orthorhombic ZnHg₄SSe₄ (space group Imm2, #44) / PBEsol / theoretical band gap: 0.00 eV
TaNb2N3 (space group P63/mmc) / HISS / theoretical band gap: 0.00 eV